Simulation summary

C11H8Br3O7Re (P-1, #2)
functional: r²SCAN+rVV10
volume per atom: 12.5 Å^3/atom

Ca2Ag3USe6 (C2/m)
functional: r²SCAN+rVV10
volume per atom: 23.7 Å^3/atom